Simulation summary

1. MgZnS2 [Pna21], neutral Zn-on-Mg antisite, 32-atom cell, from the pure elements: PBEsol formation enthalpy 1.23 eV
2. tetragonal Fe$_{3}$Co [I4/mmm], neutral V$_{\mathrm{Co}}$, 32-atom cell, Fe-rich: r2SCAN formation enthalpy 2.34 eV
3. Nb2WMo [P4/mmm], neutral Mo vacancy, 32-atom cell, from the pure elements: PBEsol formation enthalpy 3.18 eV
4. HgCdSTe [R3m], neutral Te vacancy, 28-atom cell, from the pure elements: N12 formation enthalpy 1.18 eV
5. In4GaAs4Sb [Imm2], neutral Ga-on-In antisite (site 1 of 4), 30-atom cell, from the pure elements: r2SCAN formation enthalpy -0.04 eV
6. cubic Cs$_{2}$NaWF$_{6}$ [Fm-3m], neutral Na$_{\mathrm{i}}$, 30-atom cell, from the pure elements: PET-MAD-S 1.6 (machine-learned potential) formation enthalpy 1.38 eV
7. triclinic ZnIn$_{2}$VO$_{6}$ [P1], neutral Va$_{\mathrm{In}}$ (site 1 of 2), 30-atom cell, from the pure elements: PBEsol formation enthalpy 1.30 eV
8. tetragonal Mn$_{3}$CuAl$_{4}$ [P4/mmm], neutral Mn$_{\mathrm{Cu}}$, 32-atom cell, from the pure elements: PBEsol (remark: doubtful) formation enthalpy 0.08 eV
9. tetragonal Mg$_{7}$InSn$_{2}$ [I4/mmm], neutral V$_{\mathrm{Sn}}$, 30-atom cell, from the pure elements: MS0 (remark: doubtful: it includes the strain energy of another functional's geometry) formation enthalpy 1.80 eV
10. trigonal HfPd$_{3}$Ga$_{2}$ [P-3m1], neutral V$_{\mathrm{Ga}}$ (next to 3 Ga, 3 Hf and 8 Pd), 36-atom cell, from the pure elements: HSE06 (remark: doubtful: it includes the strain energy of another functional's geometry) formation enthalpy 1.46 eV
11. Ca3Ag2Zn [Cmmm], neutral Ag vacancy, 24-atom cell, from the pure elements: PET-OMAD-S (machine-learned potential) formation enthalpy 0.76 eV
12. triclinic NaInSb [P1], neutral Na$_{\mathrm{i}}$, 36-atom cell, from the pure elements: SCAN+rVV10 (remark: doubtful: it includes the strain energy of another functional's geometry) formation enthalpy -0.63 eV